First-principles data

| formula | symmetry | case | functional | remark | substitution energy [eV] |
|---|---|---|---|---|---|
| Li₂Si | R3̄m | Zn_Li (11-fold site), 1 in 16 | PBEsol | - | 0.35 |
| ordered AlTe₀.₂₅Se₀.₂₅S₀.₅ | P3m1 | Sn_Al (site 3 of 4), 1 in 16 | TPSS | doubtful: it includes the strain energy of another functional's geometry | 1.83 |
| NbP (niobium phosphide) | I4₁md | As_P, under -2% of biaxial strain in the (001) plane, 1 in 18 | PBE | doubtful | 0.93 |
| Ta₂TiC₃ | I4/mmm | Zr_Ti, 1 in 5 | SevenNet-l3i5 (machine-learned potential) | - | 0.28 |
| CsCl-type ruthenium monosilicide | - | Ga_Si, 1 in 16 | r²SCAN | - | 0.13 |
| CuIn2S4 | I41/amd | Mn substituting for In, 1 in 8 | PBEsol | - | -0.41 |
| Cd₄Hg₂S₅Se | Cm | Cl_S (site 1 of 5), 1 in 15 | r²SCAN | doubtful: it includes the strain energy of another functional's geometry | 0.24 |
| Ga₆As₅Sb | R3 | Si_Ga (site 3 of 4), 1 in 12 | PBE+D3(BJ) | doubtful: it includes the strain energy of another functional's geometry | 1.48 |
| rhombohedral perovskite cesium germanium tribromide | - | Sb_Ge, 1 in 7 | PBEsol | - | 1.12 |
| W2C | P-31m | F substituting for C (site 2 of 2), 1 in 9 | PBE | doubtful: it includes the strain energy of another functional's geometry | 1.17 |
| rock-salt niobium monocarbide | Fm3̄m | Mo_Nb, 1 in 16 | PBEsol | - | 1.36 |
| SrMg₂FeH₈ | P3̄m1 | Ga_Mg, 1 in 6 | PBE | - | 2.09 |
| Al4P3As | Amm2 | Te substituting for As, under -1.2% of biaxial strain in the (001) plane, 1 in 4 | LDA | - | 1.09 |
| pyrite-type CdS₂ | - | Br_S, 1 in 16 | LDA | doubtful: it includes the strain energy of another functional's geometry | 0.35 |
| ordered Sn₀.₂Si₀.₃Ge₀.₅ | Cm | Bi_Sn (site 2 of 2), 1 in 6 | r²SCAN | doubtful: it includes the strain energy of another functional's geometry | 1.08 |
| Sc₅AlN₆ | C2/m | In_Sc (site 1 of 3), 1 in 10 | PBEsol | - | 4.81 |
| ordered Hf₀.₇₅Zr₀.₂₅S₂ | P3̄m1 | Y_Hf (site 1 of 2), 1 in 9 | r²SCAN+rVV10 | - | 0.62 |
| TaWS₃Se | P3m1 | Te_Se (next to 3 W), 1 in 6 | r²SCAN+D3(BJ) | - | 0.88 |
| YPt5 | P6/mmm | Sc substituting for Y, 1 in 6 | r²SCAN | - | 1.23 |
| YSc₄N₅ | R3̄m | C_N (site 2 of 3), 1 in 15 | PBEsol | doubtful | 4.15 |
| Ti₃Se₄ | P6₃/m | P_Se (4-fold site), 1 in 16 | r²SCAN | - | 0.91 |
| ordered Sn₁.₅GeSi₀.₅N₄ | Pm | Sb_Sn (site 3 of 3), 1 in 9 | PBE | - | 1.58 |
| stannite copper cadmium tin selenide | - | Sb_Sn, 1 in 4 | r²SCAN | - | 1.20 |
| Pb2CuTeO6 | I4/m | P substituting for O (1-fold site), 1 in 30 | r²SCAN | - | 4.59 |
| vacancy-ordered double perovskite K2PtBr6 | Fm-3m | S substituting for Br, 1 in 24 | PBE | doubtful: it includes the strain energy of another functional's geometry | 1.91 |
| Ni | Fm-3m | Fe substituting for Ni, 1 in 27 | SevenNet-l3i5 (machine-learned potential) | - | -0.41 |
| ZnS | Cm | Cu substituting for Zn (site 5 of 5), 1 in 15 | PBEsol | - | 1.66 |
| orthorhombic cesium alanate | - | Ge_Al, 1 in 4 | AM05 | doubtful: it includes the strain energy of another functional's geometry | 1.66 |
| Fe₂CoNi₅ | Pmmm | Al_Fe, 1 in 8 | SevenNet-l3i5 (machine-learned potential) | - | -1.43 |
| SnSi3C2Ge2 | P3m1 | Ga substituting for Sn, 1 in 4 | PBE+D3 | doubtful: it includes the strain energy of another functional's geometry | -1.03 |
| Sb3AsSe3 | R3m | Sn substituting for As, 1 in 4 | r²SCAN | - | 0.29 |
| ordered Sn₀.₄Si₀.₆ | C2/m | Sb_Sn (next to 1 Si and 3 Sn), 1 in 12 | BLYP | doubtful: it includes the strain energy of another functional's geometry | 0.34 |